transition-state theory on RPBE//r2SCAN+rVV10 gives the reaction O-HfI3* + H2O → O-HfI2(OH)* + HI (co-reactant's ligand exchange; following O-H* + HfI4 → O-HfI3* + HI; the grafted Hf is bonded to one O and one OH of the surface) on alpha-cristobalite SiO₂ (101) surface, single silanol coverage 4.9 /nm² (lateral cell area of 1.63 nm²) (remark: r2SCAN+rVV10 missed its lab check on barriers; the products lie above the transition state) a log10 of the rate of crossing the barrier in s⁻¹ (from the gas at 1 Torr, per free site, 200 °C) of 1.4, a log10 of the rate of crossing the barrier in s⁻¹ (from the gas at 1 Torr, per free site, 300 °C) of 1.6, a log10 of the rate of crossing the barrier in s⁻¹ (from the gas at 1 Torr, per free site, 400 °C) of 1.8, a log10 of the rate constant of crossing the barrier in s⁻¹ (from the adsorbed state, 100 °C) of 2.3, a log10 of the rate constant of crossing the barrier in s⁻¹ (from the adsorbed state, 200 °C) of 4.6 and a log10 of the rate constant of crossing the barrier in s⁻¹ (from the adsorbed state, 300 °C) of 6.1.
ωB97X-D3(BJ) predicts that the gas-phase oxidative addition MoHCp(CO)2 + NH3 → MoH2(NH2)Cp(CO)2 has a Hirshfeld charge on the Mo in the first reactant of 0.36 e, a N-H distance (reacting bond in the second reactant) of 1.01 Å, a N-H Mayer bond order (reacting bond in the second reactant) of 1.00 and a Hirshfeld charge on the N in the second reactant of -0.33 e.
LC-ωPBE-D3(BJ)/SMD//B3LYP-D4 gives the aqueous oxidation of the Si-Ge bond of SiH(GeH3)(OH)-GeH3 (a cluster model of SiGe) by peracetic acid (3 further explicit waters, etchant at 1 mol/L, multistep oxidation) (remark: this method missed its lab check; the change with temperature is unreliable; ωB97M-V's barriers for Ge and SiGe are far above those from measured etch rates) a log10 of the Eyring rate per bond in s⁻¹ (80 °C, 1 mol/L of etchant) of -3.0.
r²SCAN predicts that nitrogen substituting for oxygen in amorphous indium gallium zinc oxide (In:Ga:Zn = 3:1:1) (charge +1, as N bonded to an O, with O bonded to In at 2.20 Å, In at 2.34 Å, and N bonded to Zn at 1.90 Å, Zn at 1.99 Å, In at 2.20 Å) (remark: a learned potential made the glass) has a O-N bond length of 1.526 Å, a highest harmonic wavenumber of the defect's atoms, with the host held of 727 cm-1, a Bader charge of that O of -0.90 e and a Bader charge of that N of -0.86 e.
RPBE//r2SCAN+rVV10 predicts that the reaction In (adatom) + Al (top layer) → In (top layer) + Al (adatom) (incorporation of an adatom) on clean (110) surface of AlAs (lateral cell area of 1.36 nm²) (remark: not checked against measurements) has an incorporation energy (negative if favourable) of 1.04 eV.
LAK on r2SCAN geometries predicts that a Zn atom (bonded to 5 O at 1.98 to 2.14 Å) in amorphous In-Zn mixed oxide with a molar In-to-Zn ratio of 1:1 (undefected host, quenched structure no. 2) (remark: such values missed their lab check; a learned potential made the glass) has a quadrupole coupling C_Q of ⁶⁷Zn of 14.4 MHz.
RPBE//r2SCAN+rVV10 gives the etch step H2O2(g) → OH (on the site's neighbour Si) + OH (on the site's own Si), with the surface's Si-Si parted (the first reaction of H2O2 near the Si-O back bond of (*O)2(*SiH)SiH; O inserted in two of its back bonds) on Si(100)-(2×1), with one H on each dimer atom (1.18 nm² cell) (remark: r2SCAN+rVV10 missed its lab check on barriers; another bond may react more easily) an activation barrier (from the adsorbed state) of 0.41 eV, a transition-state energy (relative to the separated reactants) of 0.58 eV, a reverse barrier of 5.67 eV and an overall barrier (largest rise from any state to a later one) of 0.58 eV.
HSE06 predicts that a F atom occupying an O lattice site complexed with a missing O atom in monoclinic zirconium dioxide (charge 0, spin 1/2, on the O site with 4 Zr at a mean 2.21 Å and the O site with 3 Zr at a mean 2.09 Å, about C1 symmetry, nucleus: O with 4 Zr at 2.13 to 2.31 Å, 3.95 Å from the atom with the most spin) has a principal ¹⁷O hyperfine value (smallest in size) of -0.26 MHz, a principal ¹⁷O hyperfine value (middle in size) of -0.58 MHz, a principal ¹⁷O hyperfine value (largest in size) of -9.27 MHz and a core-polarization part of the isotropic ¹⁷O hyperfine coupling of 1.72 MHz.
r²SCAN gives polar orthorhombic (Pca21) HfO2 ((111) film at +3% biaxial strain, uniform polarization reversal with the polar and spacer layers swapping roles) (remark: the same calculation in r2SCAN+rVV10 missed its lab check; real films switch at far lower fields) an intrinsic coercive field from the path's steepest slope (forward) of 12.7 MV/cm and an intrinsic coercive field from the path's steepest slope (backward) of 13.0 MV/cm.
PBEsol on HSE06 geometries gives Mn on In's site in bixbyite In2O3 (Ia-3) (charge +1, spin 3/2, on the In site with 6 O at a mean 2.18 Å, about S6 symmetry, nucleus: Mn with 6 O at 1.96 Å, part of the defect and with the most spin) (remark: not checked against measurements) a quadrupole coupling eQVzz/h of ⁵⁵Mn of 9.21 MHz.
ωB97M-V//ωB97X-D3(BJ) gives SiH₂Cl₂ + CH₃ → SiH₂Cl + CH₃Cl (abstraction, gas phase) (remark: this method missed its lab check on activation energies) an activation enthalpy at 298 K (from separated reactants, doublet path) of 141.5 kJ/mol.
r2SCAN + transition-state theory with r2SCAN vibrations gives Ta2Si (I4/mcm) (stoichiometric crystal) (remark: this method missed its lab check on diffusion in compounds; a lower path may exist) a Arrhenius activation energy at 300 °C of the net-transport (not tracer) diffusivity of Si (in the basal plane) of 6.79 eV, a log10 of the net-transport (not tracer) diffusivity of Si in cm²/s at 100 °C (in the basal plane) of -90.5, a log10 of the net-transport (not tracer) diffusivity of Si in cm²/s at 300 °C (in the basal plane) of -58.4, a log10 of the net-transport (not tracer) diffusivity of Si in cm²/s at 400 °C (in the basal plane) of -49.6, a prefactor of the net-transport (not tracer) diffusivity of Si (in the basal plane) of 20 cm²/s and an activation volume of the net-transport (not tracer) diffusivity of Si (in the basal plane) of 1.16 atomic volumes.
r2SCAN on r2SCAN+rVV10 geometries gives a C atom (in C5H2F5O2; bonded to 2 F and C) of reacted hexafluoroacetylacetone (enol) (split into C5H2F5O2 (on Ti) and F (on Ti)) on pristine TiN(100) (coverage = 0.86/nm2) (remark: other products may be lower) a Bader charge of C (ground state) of 1.05 e, a Bader charge of C (with the core hole, counting its charge) of 0.21 e and an adsorbate's gain of Bader electrons with the core hole (which overstates the charge transfer) of 0.80.
r2SCAN on r2SCAN+rVV10 geometries gives the reaction Si-O + H2O → Si-OH + H-O of one molecule with one Si-O bond in a-Zn₂SiO₄ (for a representative 1.62 Å bond between the Si under attack (bound to 4 O) and the leaving-group O (bound to 1 Si and 2 Zn, at 120° and 141° to the bond)) (remark: the same calculation in r2SCAN+rVV10 missed its lab check on reaction energies; a learned potential made the glass; other bonds change too; the search is unsure in glasses with a metal; the attacked bond doesn't fully break) a reaction energy (from the free gas and the empty glass, negative if favourable) of 0.54 eV.
LC-ωPBE-D3(BJ)/SMD//B3LYP-D4 with no outer waters predicts that the aqueous conversion of [Al(C4H4O4)(H2O)5]⁺ (octahedral, singlet, ligand bound by 1 carboxyl O) to [Al(C4H5O4)(OH)(H2O)4]⁺ (octahedral, singlet, ligand bound by 1 carboxyl O, protonated at carboxyl O) (balanced by liquid water; ligand, in any protonation state: succinate) (remark: not checked against measurements) has a standard Gibbs energy change at 25 °C of 6.0 kJ/mol.
CCSD(T)//ωB97X-D3(BJ) gives the gas-phase electron-impact dissociative ionization Al(OAc)₂ + e⁻ → OAc⁺ (rearranged) + Al(OAc) + 2e⁻ (remark: not checked against measurements) a thermochemical threshold energy at 0 K of 11.57 eV.